transition-state theory on r2SCAN+rVV10 predicts that HfCl4 adsorbed on a full inhibitor layer of aniline (bound by aniline → C6H6N* + ½ H2; 4.0 per nm²), less one molecule per cell, on (2×2)-O/Ru(0001) with 1/4 ML of O at hcp sites (1.76 nm² supercell, gas pressure 10 Pa) (remark: not checked against measurements; with estimated vibrations) has a log10 θ_mol,eq (fractional, non-reactive) at 250 °C of 0.0.

transition-state theory on HSE06-D3(BJ)//r2SCAN+rVV10 predicts that dicarbonyl(cyclopentadienyl)(ethyl)ruthenium adsorbed on a full inhibitor layer of bis(dimethylamino)dimethylsilane (bound by SiMe2(NMe2)2 + H* → SiC4H12N* + C2H7N; 2.1 per nm²), less one molecule per cell, on OH-terminated amorphous SiO2 (4.1 OH nm⁻²) (1.45 nm² supercell, gas pressure 10 Pa) (remark: not checked against measurements; one patch of a glass that a learned potential made; the reference layer relaxed to a lower form; the slab has a lower form; with estimated vibrations) has a log10 θ_mol,eq (fractional, non-reactive) at 250 °C of -6.8.